Simulation summary

otherwise H-terminated Si(001)-2×1, band of the antisymmetric Ge-H stretch of GeH3 bonded to Ge (4 modes per cell) at the reacting site after the step Ge2H6(g) → GeH3* + GeH3* (at the two atoms of one dimer (bare Ge and bare Ge)), simulation cell of 2.4 nm²
functional: rev-vdW-DF2
remark: not checked against measurements; the product may have lower forms
infrared intensity (per cell, field normal to the surface): 22 km/mol

α-cristobalite SiO2(101) with 4.9 single silanols per nm², band of the O-H stretch of OH bonded to Si (3 modes per cell) at the reacting site before the step O-H* + SiPh(OMe)3 → O-SiPh(OMe)2* + MeOH, 1.6 nm² cell
functional: PBEsol
remark: not checked against measurements
infrared intensity (per cell, field normal to the surface): 4.4 km/mol